compound & system & functional & remark & rotationally averaged electronic polarisability in the static limit [Å³] \\
\hline
gaseous Sn(NEtMe) & name: (ethylmethylamido)tin & ωB97M-V without VV10//ωB97X-D3(BJ) & not checked against measurements & 15.0 \\